formula & symmetry & theory & remark & result \\
\hline
Y₂Si & No. 139 & r²SCAN & the magnetic order is undecided & maximum atomic magnetic moment μ_max 0.19 μ_B; magnetization 0.01 T; Fermi-level spin polarization magnitude 3 % \\
TaInO & No. 129 & r²SCAN & the magnetic order is undecided & maximum atomic magnetic moment μ_max 0.33 μ_B; magnetization 0.00 T; Fermi-level spin polarization magnitude 0.00 %; energy of the lowest non-ferromagnetic order relative to the ferromagnetic state 0.0 meV per magnetic atom \\
ReTi₂LaBaKO₉ & No. 156 & r²SCAN+U & - & maximum atomic magnetic moment μ_max 1.17 μ_B; magnetization 0.00 T; energy of the lowest non-ferromagnetic order relative to the ferromagnetic state -141.2 meV per magnetic atom \\
NbGaCoS₅ & No. 11 & r²SCAN+rVV10 & - & maximum atomic magnetic moment μ_max 1.77 μ_B; magnetization 0.00 T; Fermi-level spin polarization magnitude 0.00 %; energy of the lowest non-ferromagnetic order relative to the ferromagnetic state -14.9 meV per magnetic atom \\
Co₁₂Ti₂P₇ & No. 174 & r²SCAN & - & maximum atomic magnetic moment μ_max 1.22 μ_B; magnetization 0.37 T; Fermi-level spin polarization magnitude 35 %; energy of the lowest non-ferromagnetic order relative to the ferromagnetic state 72 meV per magnetic atom \\
SnIrCo₂ & No. 147 & r²SCAN & the magnetic order is undecided & maximum atomic magnetic moment μ_max 2.00 μ_B; magnetization 0.75 T; Fermi-level spin polarization magnitude 35 %; energy of the lowest non-ferromagnetic order relative to the ferromagnetic state 0.0 meV per magnetic atom \\
MnIrGa & I-4m2 & r²SCAN & - & maximum atomic magnetic moment μ_max 3.75 μ_B; magnetization 0.00 T; Fermi-level spin polarization magnitude 0.00 %; energy of the lowest non-ferromagnetic order relative to the ferromagnetic state -283 meV per magnetic atom \\
NiV₂ & No. 65 & r²SCAN & - & maximum atomic magnetic moment μ_max 0.61 μ_B; magnetization 0.00 T; Fermi-level spin polarization magnitude 0.00 %; energy of the lowest non-ferromagnetic order relative to the ferromagnetic state -12.8 meV per magnetic atom \\
Sr₆Ge & No. 129 & r²SCAN & the magnetic order is undecided & maximum atomic magnetic moment μ_max 0.08 μ_B; magnetization 0.00 T; Fermi-level spin polarization magnitude 3 % \\
Gd₂Sr₂O₅ & No. 55 & r²SCAN & the magnetic order is undecided & maximum atomic magnetic moment μ_max 6.86 μ_B; energy of the lowest non-ferromagnetic order relative to the ferromagnetic state -3 meV per magnetic atom \\
Pt₃PdMn₄ & No. 139 & r²SCAN & - & maximum atomic magnetic moment μ_max 4.06 μ_B; magnetization 0.00 T; Fermi-level spin polarization magnitude 0.00 %; energy of the lowest non-ferromagnetic order relative to the ferromagnetic state -182 meV per magnetic atom \\
FeTlO₃ & No. 194 & r²SCAN+rVV10 & - & maximum atomic magnetic moment μ_max 3.70 μ_B; magnetization 0.00 T; energy of the lowest non-ferromagnetic order relative to the ferromagnetic state -235 meV per magnetic atom \\